O vacancy near the interface of ZrO₂ on SiO₂ on Si(001), 3.7 Å into the amorphous ZrO2 from interface 3, the second interface of SiO2 with ZrO2, at a site bonded to 3 Zr by HSE (remark: one site in one model; a metastable level; a lower structure may be missing; this method missed its lab check; includes rebonding) => vertical charge transition level above the Si VBM (charge +2 → +1) 2.02 eV, E(q = +1, geometry of q = +2) − E(q = +1, relaxed geometry) 1.41 eV, mass-weighted structural difference between the equilibrium geometries in charge states +2 and +1 13.8 amu^½ Å